First-principles data

As2F6Mg3O6Sb2 [No. 42], wavelength: 589 by HSE06 → n(589 nm, HSE06) 1.79, optical birefringence at a wavelength of 589 nm based on the HSE06 electronic structure 0.010